Calculated properties

* NbMn2P12 in C2/c: DFT (r2SCAN) bulk modulus divided by modulus of rigidity 1.19, longitudinal sound velocity 8.34 km/s, transverse speed of sound 5.25 km/s, average elastic wave velocity v_m 5.78 km/s, Debye temperature θ_D 699 K, minimum lattice thermal conductivity κ_min 1.7 W/m·K
* MgRhPdSn in F-43m: DFT (r2SCAN) (remark: metallic, and in good metals electrons carry most of the heat) bulk modulus divided by modulus of rigidity 4.88, longitudinal sound velocity 4.51 km/s, transverse speed of sound 1.81 km/s, average elastic wave velocity v_m 2.05 km/s, Debye temperature θ_D 241 K, minimum lattice thermal conductivity κ_min 0.71 W/m·K
* MnOSe in Pnma: r2SCAN+rVV10 bulk modulus divided by modulus of rigidity 1.65, longitudinal sound velocity 4.01 km/s, transverse speed of sound 2.32 km/s, average elastic wave velocity v_m 2.58 km/s, Debye temperature θ_D 307 K, minimum lattice thermal conductivity κ_min 0.77 W/m·K
* Sc3MgIr4 in R-3m: DFT (r2SCAN) (remark: metallic, and in good metals electrons carry most of the heat) bulk modulus divided by modulus of rigidity 2.13, longitudinal sound velocity 4.86 km/s, transverse speed of sound 2.61 km/s, average elastic wave velocity v_m 2.91 km/s, Debye temperature θ_D 344 K, minimum lattice thermal conductivity κ_min 0.88 W/m·K
* Nb6VGa in Pm-3: DFT (r2SCAN) (remark: metallic, and in good metals electrons carry most of the heat) bulk modulus divided by modulus of rigidity 2.45, longitudinal sound velocity 5.70 km/s, transverse speed of sound 2.93 km/s, average elastic wave velocity v_m 3.28 km/s, Debye temperature θ_D 378 K, minimum lattice thermal conductivity κ_min 0.96 W/m·K
* La2ScAg2 in P4/mbm: DFT (r2SCAN) (remark: metallic, and in good metals electrons carry most of the heat) bulk modulus divided by modulus of rigidity 4.16, longitudinal sound velocity 3.35 km/s, transverse speed of sound 1.43 km/s, average elastic wave velocity v_m 1.61 km/s, Debye temperature θ_D 159 K, minimum lattice thermal conductivity κ_min 0.38 W/m·K
* Mg2Pd3Au3 in Pmmm: DFT (r2SCAN) (remark: metallic, and in good metals electrons carry most of the heat) bulk modulus divided by modulus of rigidity 2.54, longitudinal sound velocity 4.15 km/s, transverse speed of sound 2.11 km/s, average elastic wave velocity v_m 2.36 km/s, Debye temperature θ_D 279 K, minimum lattice thermal conductivity κ_min 0.73 W/m·K
* CeMn4Al8 in I4/mmm: DFT (r2SCAN) (remark: metallic, and in good metals electrons carry most of the heat) bulk modulus divided by modulus of rigidity 1.12, longitudinal sound velocity 6.41 km/s, transverse speed of sound 4.09 km/s, average elastic wave velocity v_m 4.50 km/s, Debye temperature θ_D 533 K, minimum lattice thermal conductivity κ_min 1.3 W/m·K
* RbK5As2 in P3m1: r2SCAN+rVV10 bulk modulus divided by modulus of rigidity 1.99, longitudinal sound velocity 3.25 km/s, transverse speed of sound 1.78 km/s, average elastic wave velocity v_m 1.99 km/s, Debye temperature θ_D 177 K, minimum lattice thermal conductivity κ_min 0.34 W/m·K
* Sr3Pd2Ga9 in Immm: DFT (r2SCAN) (remark: metallic, and in good metals electrons carry most of the heat) bulk modulus divided by modulus of rigidity 1.38, longitudinal sound velocity 4.12 km/s, transverse speed of sound 2.50 km/s, average elastic wave velocity v_m 2.77 km/s, Debye temperature θ_D 303 K, minimum lattice thermal conductivity κ_min 0.69 W/m·K
* C2H12O4S in P21/c: r2SCAN+rVV10 bulk modulus divided by modulus of rigidity 2.18, longitudinal sound velocity 3.79 km/s, transverse speed of sound 2.02 km/s, average elastic wave velocity v_m 2.26 km/s, Debye temperature θ_D 330 K, minimum lattice thermal conductivity κ_min 1.1 W/m·K
* Ba2Au3Ga4Sn in P-4m2: DFT (r2SCAN) (remark: metallic, and in good metals electrons carry most of the heat) bulk modulus divided by modulus of rigidity 2.62, longitudinal sound velocity 3.31 km/s, transverse speed of sound 1.67 km/s, average elastic wave velocity v_m 1.87 km/s, Debye temperature θ_D 194 K, minimum lattice thermal conductivity κ_min 0.45 W/m·K
* HfMoSn in I4mm: DFT (r2SCAN) (remark: metallic, and in good metals electrons carry most of the heat) bulk modulus divided by modulus of rigidity 1.82, longitudinal sound velocity 4.89 km/s, transverse speed of sound 2.76 km/s, average elastic wave velocity v_m 3.07 km/s, Debye temperature θ_D 341 K, minimum lattice thermal conductivity κ_min 0.81 W/m·K
* Ba2Ag2CuMgF14 in C2/c: DFT (r2SCAN) bulk modulus divided by modulus of rigidity 2.99, longitudinal sound velocity 4.20 km/s, transverse speed of sound 2.02 km/s, average elastic wave velocity v_m 2.27 km/s, Debye temperature θ_D 284 K, minimum lattice thermal conductivity κ_min 0.81 W/m·K
* Nb5Rh4Pd in P4/mmm: DFT (r2SCAN) (remark: metallic, and in good metals electrons carry most of the heat) bulk modulus divided by modulus of rigidity 2.85, longitudinal sound velocity 5.69 km/s, transverse speed of sound 2.78 km/s, average elastic wave velocity v_m 3.12 km/s, Debye temperature θ_D 371 K, minimum lattice thermal conductivity κ_min 1.0 W/m·K
* Ba3Rh4Zn4 in I-43m: DFT (r2SCAN) (remark: metallic, and in good metals electrons carry most of the heat) bulk modulus divided by modulus of rigidity 2.27, longitudinal sound velocity 3.94 km/s, transverse speed of sound 2.08 km/s, average elastic wave velocity v_m 2.32 km/s, Debye temperature θ_D 246 K, minimum lattice thermal conductivity κ_min 0.57 W/m·K
* Fe2MnGe in P4/mmm: DFT (r2SCAN) (remark: metallic, and in good metals electrons carry most of the heat) bulk modulus divided by modulus of rigidity 2.11, longitudinal sound velocity 5.79 km/s, transverse speed of sound 3.12 km/s, average elastic wave velocity v_m 3.48 km/s, Debye temperature θ_D 450 K, minimum lattice thermal conductivity κ_min 1.3 W/m·K
* SrNiCuIn in R3m: DFT (r2SCAN) (remark: metallic, and in good metals electrons carry most of the heat) bulk modulus divided by modulus of rigidity 2.33, longitudinal sound velocity 3.88 km/s, transverse speed of sound 2.03 km/s, average elastic wave velocity v_m 2.27 km/s, Debye temperature θ_D 240 K, minimum lattice thermal conductivity κ_min 0.56 W/m·K
* MoCo2Zn in P4/mmm: DFT (r2SCAN) (remark: metallic, and in good metals electrons carry most of the heat) bulk modulus divided by modulus of rigidity 2.05, longitudinal sound velocity 5.51 km/s, transverse speed of sound 3.00 km/s, average elastic wave velocity v_m 3.34 km/s, Debye temperature θ_D 427 K, minimum lattice thermal conductivity κ_min 1.2 W/m·K
* C10H12ClN3O in P-1: r2SCAN+rVV10 bulk modulus divided by modulus of rigidity 2.76, longitudinal sound velocity 3.80 km/s, transverse speed of sound 1.88 km/s, average elastic wave velocity v_m 2.11 km/s, Debye temperature θ_D 300 K, minimum lattice thermal conductivity κ_min 0.96 W/m·K
* LaGaTe2 in R-3m: r2SCAN+rVV10 bulk modulus divided by modulus of rigidity 1.59, longitudinal sound velocity 3.23 km/s, transverse speed of sound 1.89 km/s, average elastic wave velocity v_m 2.10 km/s, Debye temperature θ_D 193 K, minimum lattice thermal conductivity κ_min 0.37 W/m·K
* Cu4In in I4/m: DFT (r2SCAN) (remark: metallic, and in good metals electrons carry most of the heat) bulk modulus divided by modulus of rigidity 5.39, longitudinal sound velocity 4.24 km/s, transverse speed of sound 1.64 km/s, average elastic wave velocity v_m 1.85 km/s, Debye temperature θ_D 233 K, minimum lattice thermal conductivity κ_min 0.74 W/m·K
* SrAu6Ge2 in P4/mmm: DFT (r2SCAN) (remark: metallic, and in good metals electrons carry most of the heat) bulk modulus divided by modulus of rigidity 4.75, longitudinal sound velocity 3.05 km/s, transverse speed of sound 1.24 km/s, average elastic wave velocity v_m 1.40 km/s, Debye temperature θ_D 154 K, minimum lattice thermal conductivity κ_min 0.42 W/m·K
* Y6NiS5 in C2/m: DFT (r2SCAN) (remark: metallic, and in good metals electrons carry most of the heat) bulk modulus divided by modulus of rigidity 1.54, longitudinal sound velocity 5.64 km/s, transverse speed of sound 3.32 km/s, average elastic wave velocity v_m 3.68 km/s, Debye temperature θ_D 394 K, minimum lattice thermal conductivity κ_min 0.88 W/m·K
* CaInSn in P63/mmc: DFT (r2SCAN) (remark: metallic, and in good metals electrons carry most of the heat) bulk modulus divided by modulus of rigidity 1.69, longitudinal sound velocity 3.75 km/s, transverse speed of sound 2.16 km/s, average elastic wave velocity v_m 2.40 km/s, Debye temperature θ_D 233 K, minimum lattice thermal conductivity κ_min 0.48 W/m·K
* Sr3FeN3 in Cmcm: DFT (r2SCAN) bulk modulus divided by modulus of rigidity 2.14, longitudinal sound velocity 5.10 km/s, transverse speed of sound 2.74 km/s, average elastic wave velocity v_m 3.06 km/s, Debye temperature θ_D 348 K, minimum lattice thermal conductivity κ_min 0.86 W/m·K
* SrGa2Al3 in C2/m: DFT (r2SCAN) (remark: metallic, and in good metals electrons carry most of the heat) bulk modulus divided by modulus of rigidity 1.94, longitudinal sound velocity 4.92 km/s, transverse speed of sound 2.72 km/s, average elastic wave velocity v_m 3.03 km/s, Debye temperature θ_D 328 K, minimum lattice thermal conductivity κ_min 0.76 W/m·K
* RbC2N7O6 in P-1: DFT (r2SCAN) bulk modulus divided by modulus of rigidity 1.86, longitudinal sound velocity 2.83 km/s, transverse speed of sound 1.58 km/s, average elastic wave velocity v_m 1.76 km/s, Debye temperature θ_D 220 K, minimum lattice thermal conductivity κ_min 0.58 W/m·K
* La8CoIr2 in C2/m: DFT (r2SCAN) (remark: metallic, and in good metals electrons carry most of the heat) bulk modulus divided by modulus of rigidity 2.67, longitudinal sound velocity 2.91 km/s, transverse speed of sound 1.45 km/s, average elastic wave velocity v_m 1.63 km/s, Debye temperature θ_D 152 K, minimum lattice thermal conductivity κ_min 0.32 W/m·K
* BaHf(AsO4)2 in C2/m: DFT (r2SCAN) bulk modulus divided by modulus of rigidity 1.56, longitudinal sound velocity 4.37 km/s, transverse speed of sound 2.57 km/s, average elastic wave velocity v_m 2.85 km/s, Debye temperature θ_D 337 K, minimum lattice thermal conductivity κ_min 0.84 W/m·K
* Ga2CrMoO6 in C2/c: r2SCAN+U bulk modulus divided by modulus of rigidity 2.68, longitudinal sound velocity 6.93 km/s, transverse speed of sound 3.46 km/s, average elastic wave velocity v_m 3.88 km/s, Debye temperature θ_D 515 K, minimum lattice thermal conductivity κ_min 1.5 W/m·K
* Y2CoPd in P4/mmm: DFT (r2SCAN) (remark: metallic, and in good metals electrons carry most of the heat) bulk modulus divided by modulus of rigidity 2.03, longitudinal sound velocity 4.53 km/s, transverse speed of sound 2.47 km/s, average elastic wave velocity v_m 2.76 km/s, Debye temperature θ_D 300 K, minimum lattice thermal conductivity κ_min 0.70 W/m·K